cesium copper tribromide (CsCuBr3) [C2221, #20], neutral v_Cu, 40-atom simulation cell by r2SCAN meta-GGA (remark: doubtful) -> net spin moment of the cell 3 μB
orthorhombic Ca3Mn2O7 [Cmc21, #36], H_O (site 3 of 4), 1/28 substitution by DFT (PBEsol) (remark: not the ground state; doubtful: the moment doesn't fit the electron count, so bands are partly filled on this k-mesh) -> net spin moment of the cell 24.78 μB, largest spin moment on one atom 2.679 μB
GeSiO4 [Cmmm], Br substituting for O (next to 1 Ge and 2 Si), 1 in 16 by SCAN -> net spin moment of the cell 0.971 μB, largest spin moment on one atom 0.383 μB
InSb2Se3 [P-3m1, #164], neutral v_Sb (3-fold site), 48-atom simulation cell by rVV10 (remark: doubtful: the moment doesn't fit the electron count, so bands are partly filled on this k-mesh) -> net spin moment of the cell 0.777 μB, largest spin moment on one atom 0.079 μB